Simulation summary

[HSE06 with spin-orbit coupling where it matters, at 300 K] Hg1 Se3 Zn2 (space group Cc): density-of-states mass of the holes in HSE06 = 0.74 mₑ